PBEsol gives HfAlNbN3 (space group P-3m1) (P-3m1 order with 0% unlike pairs) an electronic density of states near the Fermi level (within about 0.4 eV) of 0.262 states/eV per atom and an energy relative to the P3m1 ordering of -15.09 meV atom⁻¹.

HSEsol gives Zr3As4 (space group I-43d) an electronic density of states near the Fermi level (within about 0.4 eV) of 0.146 states/eV per atom.

BEEF-vdW gives ZrPtNi3Pd (space group Cm) (Cm-type order, 42% pairs of dissimilar atoms) an electronic density of states near the Fermi level (within about 0.4 eV) of 1.050 states/eV per atom.

PBEsol gives CrMoSi2C4 (space group P3m1) (at the lattice parameters of NbMoSi2C4) an electronic density of states near the Fermi level (within about 0.4 eV) of 0.345 states/eV per atom, a spin polarization near the Fermi level of 23.19 % and a largest local magnetic moment (spin contribution) of 1.940 μB.

r²SCAN predicts that Sc5NbRu8In2 (space group P2/m) has an electronic density of states near the Fermi level (within about 0.4 eV) of 0.706 states/eV per atom, a polycrystalline shear modulus in the Voigt-Reuss-Hill approximation of 77.35 GPa, a Young's modulus E in the Hill approximation of 201.6 GPa, a Voigt-Reuss-Hill Poisson ratio ν_VRH of 0.303, a polycrystalline longitudinal sound velocity of 5.614 km s⁻¹ and a polycrystalline shear wave velocity of 2.984 km s⁻¹.

PBEsol gives ZrPt2In (space group Pm-3m) an electronic density of states near the Fermi level (within about 0.4 eV) of 0.437 states/eV per atom and a largest normal-mode wavenumber at the simulation cell's Brillouin-zone center of 239.1 cm⁻¹.

vdW-DF2 predicts that Pb3Ge12Si (space group R3m) has an electronic density of states near the Fermi level (within about 0.4 eV) of 0.121 states/eV per atom.

HSE06+D3(BJ) gives LuSe5 (space group Cmcm) (+3% (010) biaxial strain) an electronic density of states near the Fermi level (within about 0.4 eV) of 0.421 states/eV per atom.

vdW-DF3-opt1 predicts that CaCdCu4O6 (space group Pmm2) (+1% (001) biaxial strain) has an electronic density of states near the Fermi level (within about 0.4 eV) of 0.292 states/eV per atom.

PBEsol gives W3AgO8 (space group C2/m) an electronic density of states near the Fermi level (within about 0.4 eV) of 0.310 states/eV per atom.

rVV10 predicts that AlBNAs (space group P3m1) has an electronic density of states near the Fermi level (within about 0.4 eV) of 0.183 states/eV per atom.

HSE06 gives WPS5 (space group C2/c) an electronic density of states near the Fermi level (within about 0.4 eV) of 0.262 states/eV per atom.

LDA predicts that In3Al4P4Bi3 (space group R3m) has an electronic density of states near the Fermi level (within about 0.4 eV) of 0.299 states/eV per atom.

Measurements on MnB2 (P6/mmm) find an ordered moment of 2.6 μB (for Mn, 77 K). r²SCAN gives manganese diboride (space group P6/mmm) an electronic density of states near the Fermi level (within about 0.4 eV) of 0.108 states/eV per atom and a largest local magnetic moment (spin contribution) of 2.985 μB.

HSE06+D3(BJ) predicts that VNb2WSe8 (space group Pmm2) has an electronic density of states near the Fermi level (within about 0.4 eV) of 0.158 states/eV per atom and a largest local magnetic moment (spin contribution) of 1.524 μB.

r²SCAN gives NiZn2O4 (space group Imma) (-2.25% (010) biaxial strain) (remark: doubtful: the average over energy may be far from the value at the Fermi level itself, and can even change the other way) an electronic density of states near the Fermi level (within about 0.4 eV) of 0.337 states/eV per atom.